Computed values

[r²SCAN+rVV10] Al2SbAs (space group P-4m2, #115), interstitial C atom (C_i), ordered alloy: Q_Bader(C), q = +1 = -1.70 e, Q_Bader(C), q = 0 = -1.86 e, Q_Bader(C), q = -1 = -1.88 e
[r²SCAN+rVV10] Mg3CdTe4 (space group P-43m, #215), C-on-Mg substitution (CMg), ordered alloy: Q_Bader(C), q = +2 = -0.82 e, Q_Bader(C), q = +1 = -0.65 e, Q_Bader(C), q = 0 = -0.45 e, Q_Bader(C), q = -1 = -1.10 e, Q_Bader(C), q = -2 = -1.41 e, Q_Bader(C), q = -3 = -1.59 e
[r²SCAN] Al8SbAs7 (space group F-43m), C on Al's site, an ordered alloy, on the 16e site with 3 As + 1 Sb neighbours at a mean 2.49 Å: Q_Bader(C), q = +1 = -0.90 e, Q_Bader(C), q = 0 = -0.80 e, Q_Bader(C), q = -1 = -0.68 e